BiPtSb (space group P213) | DFT-r2SCAN | interband contribution to ε2 at 3 eV 19 | interband contribution to ε2 at 5 eV 7.6
Ga2CuTi2 (space group P4/mbm) | DFT-r2SCAN | interband contribution to ε2 at 3 eV 12 | interband contribution to ε2 at 5 eV 10